{"formula": "monoclinic KTiZrSnO6", "sg": "Cm, no. 8", "xc": "MACE-MPA-0 (machine-learned potential)", "remark": "doubtful: the cell and its end members may not have kept one structure", "energy of mixing from KTiSn2O6 and KTiZr2O6 in the Amm2 structure [meV/atom]": -35.02}